formula  symmetry  system  method  remark  result
In2ScAlAs4  P3m1  (11-20) face, 6.3 Å thick film  DFT-LDA  -  valence band maximum below the vacuum level 5.08 eV
SnPb3Se2Te2  C2/m  (100) face, 21.6 Å thick film  DFT (PBE)  doubtful: it includes the strain energy of another functional's geometry  γ_surf 0.27 J/m^2
Ti2MnOs  Fm-3m  Co-on-Mn substitution, sublattice concentration 1/8  r2SCAN+rVV10  doubtful  net magnetic moment of the simulation cell (spin only) 3.92 μB
ScIn3Te4  -  thin (100)-oriented layer, thickness ≈ 8 Å, Se substituted for the outermost Te  hybrid DFT (HSE06)  -  valence band maximum below the vacuum level 5.73 eV
Sr2Pd4As2SbP  P4mm  -  DFT (PBE)  -  DOS near EF (about ±0.4 eV) 0.451 states/eV per atom
Nb3B2  P4/mbm  (100) face, 6.2 Å thick film  DFT-LDA  -  DOS near EF (about ±0.2 eV) 0.849 states/eV per atom
CsK5Cl6  C2/m  -  DFT (PBE)  -  cell length a 15.19 Å; length of lattice vector b 4.570 Å; c-axis length 12.99 Å; ∠(a, c) of the conventional cell 115.1 degrees
ordered Hf0.5Zr0.5N  P4/mmm  (110) face, 9.0 Å thick film  PW91  -  DOS near EF (about ±0.2 eV) 0.416 states/eV per atom
GaAl2AsSb2  Cm  neutral Ga-on-As antisite defect, supercell size: 30 atoms  mBJ  -  calculated maximum gap around the Fermi energy 1.089 eV; calculated energy gap between occupied and unoccupied states 0.000 eV
ordered Cd0.75Zn0.25Te0.25Se0.75  R3m  -  DFT (PBE)  -  formation energy from the elements -0.57 eV atom⁻¹
IrNiSi2  Pmm2  -  MACE-MPA-0 (machine-learned potential)  without LO-TO splitting  top zone-centre optical mode 341 cm-1
ordered SrHf0.5Zr0.5O3  I4/m  K-on-Sr substitution, sublattice concentration 1/8  revPBE  -  calculated maximum gap around the Fermi energy 3.803 eV; calculated energy gap between occupied and unoccupied states 0.000 eV